First-principles data

We ran DFT (PBEsol) on orthorhombic SrPbZrTiO6 (Pmm2) (remark: doubtful: it includes the strain energy of another functional's geometry) and found that its ΔE_mix vs. P4mm SrPbTi2O6 and P4mm SrPbZr2O6 is 0.577 meV atom⁻¹.